Calculated properties

gaseous H2SO4⁻, doublet, in loosely held pieces, anion of: sulfuric acid / ωB97X-D3(BJ) / S-O distance (min.) 1.468 Å / O-H distance (min.) 0.969 Å